compound; space group; system; functional; remark; result; expt.
Si₄GeC; Pm; Sb incorporated on the Si sublattice (site 7 of 8), substituted fraction x = 1/24; GFN1-xTB (tight binding); -; density of electronic states g(E) within roughly 0.4 eV on either side of the Fermi level 0.250 states/eV per atom; -
C15b SnCu₄Mg; -; Pb incorporated on the Sn sublattice, substituted fraction x = 1/4; DFT-PBE; -; energy of substitution 0.64 eV; -
Al₂In₂P₃As; Pm; neutral P-on-As antisite defect, vs. pure elements, 32 atoms/cell; r²SCAN+D3(BJ); doubtful: it includes the strain energy of another functional's geometry; formation energy -0.19 eV; -
ordered W₀.₅Mo₀.₅S₂; P6̄m2; As incorporated on the S sublattice (next to 3 W), substituted fraction x = 1/16; PBE+D3(BJ); -; "lattice parameter a 3.167 Å; lattice parameter c 11.94 Å; doped-site bond distance d_avg, averaged over the 3 nearest neighbours 2.533 Å; ΔV/V (per-atom volumes) -0.262 %"; -
rhombohedral MoB₂(112̄0) surface; -; 4.5 Å thin film; DFT-r2SCAN; -; density of electronic states g(E) within roughly 0.2 eV on either side of the Fermi level 0.300 states/eV per atom; -
sinoite (Si₂N₂O); -; B incorporated on the Si sublattice, substituted fraction x = 1/12; DFT-PBE; -; energy of substitution 2.99 eV; -
RuWN; P4/nmm; -; PET-OMAD-S (machine-learned potential); -; "G_VRH 132.8 GPa; Young's modulus E in the Hill approximation 350.7 GPa; elastic modulus C11 644.0 GPa; elastic modulus C12 216.5 GPa; elastic modulus C13 189.8 GPa; elastic modulus C33 485.4 GPa"; -
Ag₃Cu₅; I4/mmm; -; WC; -; formation energy 0.13 eV/atom; -
Mg; Fm-3m; neutral C interstitial, 27-atom cell; DFT-PBEsol; -; density of electronic states g(E) within roughly 0.4 eV on either side of the Fermi level 0.419 states/eV per atom; -
Ca₂AsCl; P3m1; neutral Ca vacancy (4-fold site), 36-atom supercell, +1.5% in-plane biaxial strain, (0001)-oriented in the ordered crystal's frame; DFT-PBEsol; doubtful; total magnetic moment per cell 2 μB; -
C49 ZrSi₂; -; neutral Zr vacancy, in the silicon-rich limit, using a cell of 30 atoms; PET-MAD-S 1.6 (machine-learned potential); -; formation energy 2.03 eV; -
Ti₂CN; P4/mmm; neutral Ti vacancy (next to 4 C and 2 N), 32-atom host supercell; DFT-PBE; -; density of electronic states g(E) within roughly 0.4 eV on either side of the Fermi level 0.288 states/eV per atom; -
ordered GaSe₀.₅S₀.₅; R3m; two-dimensional structure, thickness of 2 layers; DFT (LDA); doubtful; ionization potential (IP) 5.42 eV; -
SnZrSSe₃; P3m1; Br incorporated on the Se sublattice (site 2 of 3), -1% biaxial strain in the (0001) plane, 1/12 doping; PBE+D3(BJ); -; "theoretical widest band gap in the vicinity of the Fermi level 0.245 eV; theoretical ε(lowest unoccupied) − ε(highest occupied) 0.000 eV"; -
L12 Au₃Pt; -; -; PW91; -; "density of electronic states g(E) within roughly 0.4 eV on either side of the Fermi level 0.444 states/eV per atom; ΔH_mix from the Fm3̄m end members Pt and Au 46.78 meV per atom"; -
HfSi₂N₄; Pm; -; MACE-MPA-0+D3(BJ) (machine-learned potential); -; formation energy -1.24 eV/atom; -
ordered Sc₀.₅Al₀.₅N; R3̄m; neutral O in an interstitial position, 28-atom host supercell; DFT-PBEsol; -; "theoretical widest band gap in the vicinity of the Fermi level 1.091 eV; theoretical ε(lowest unoccupied) − ε(highest occupied) 1.091 eV"; -
β-cristobalite SiO₂(110) surface; I4̄2d; 12.5 Å thin film; PBE0@PBE; -; ionization potential (IP) 9.98 eV; SiO2 (amorphous): ionisation energy 9.4 eV
Al₃P₂As; C222; -; DFT-PBEsol; -; "lattice parameter a 5.545 Å; lattice parameter b 16.63 Å; lattice parameter c 5.545 Å"; -
ordered Mg₀.₇₅Cd₀.₂₅O(010) surface; C2/m; 7.7 Å thin film; DFT-PBEsol; doubtful: it includes the strain energy of another functional's geometry; surface energy γ 2.11 J m⁻²; -
WGeSi; I4mm; Al incorporated on the Ge sublattice, Al doping level: 20%; DFT-r2SCAN; doubtful: the average over energy may be far from the value at the Fermi level itself, and can even change the other way; density of electronic states g(E) within roughly 0.4 eV on either side of the Fermi level 0.211 states/eV per atom; -
Al₄Sb₃N; P4̄3m; -; DFT-HSE06; -; theoretical band gap Eg 0.00 eV; -
Zn3Al2SnO8; Cm; neutral O vacancy (site 8 of 8), 28-atom cell, from the pure elements; DFT (LDA); doubtful: it includes the strain energy of another functional's geometry; formation energy 4.82 eV; -
Co2AlPb2; P-3m1; (10-10) surface, 10.4 Å film; RPBE; -; density of electronic states g(E) within roughly 0.2 eV on either side of the Fermi level 0.918 states/eV per atom; -